monoclinic GaB$_{4}$AsSb$_{4}$ (Cm) by MACE-MPA-0 (machine-learned potential) -> incompressibility 93 GPa
tetragonal AuGdMg$_{2}$ (I4/mmm) by hybrid DFT (HSE06) -> incompressibility 62 GPa
BaRh3Pb2 (P6/mmm) by PET-OMAD-S (machine-learned potential) -> incompressibility 101 GPa
fcc Ni by EAM (force field) -> incompressibility 180 GPa [experimental value: bulk modulus = 186 GPa (fcc)]
hexagonal ZnTe (P6$_{4}$22) by SevenNet-l3i5 (machine-learned potential) -> incompressibility 49 GPa [experimental value: ZnTe (zincblende, F-43m): bulk modulus = 51 GPa]
In3Ga2AlP6 (Pm) by DFT-PBEsol -> incompressibility 75 GPa
orthorhombic CrMo$_{6}$Ta (Cmmm) by DFT-PBEsol -> incompressibility 268 GPa
SrLi6Zn4 (P-6m2), on the lattice of SrMg6Zn4 by DFT-PBEsol -> incompressibility 18 GPa
monoclinic CdAg$_{2}$SiSe$_{2}$Te$_{2}$ (C2) by MACE-MPA-0 (machine-learned potential) -> incompressibility 40 GPa
tetragonal Fe$_{6}$CoCr (I4/mmm) by DFT (r2SCAN) (remark: doubtful) -> incompressibility 155 GPa
hexagonal Fe$_{2}$Al$_{2}$BaO$_{7}$ (P6$_{3}$/m), pressure: 4.5 GPa by DFT-PBEsol -> incompressibility 163 GPa
tetragonal Ba$_{5}$Sb$_{2}$OTe (P4/mmm) by hybrid DFT (HSE06) -> incompressibility 34 GPa
monoclinic Ta$_{2}$Sr$_{2}$O$_{7}$ (C2/m) by DFT-PBEsol -> incompressibility 89 GPa
Sr3MnN3 (Cmcm) by MACE-MPA-0 (machine-learned potential) -> incompressibility 62 GPa
C24H15F6O8PSe8 (P-1) by SevenNet-l3i5+D3(BJ) (machine-learned potential) -> incompressibility 13 GPa
monoclinic CrZn$_{2}$O$_{4}$ (C2/c) by MACE-MPA-0 (machine-learned potential) -> incompressibility 52 GPa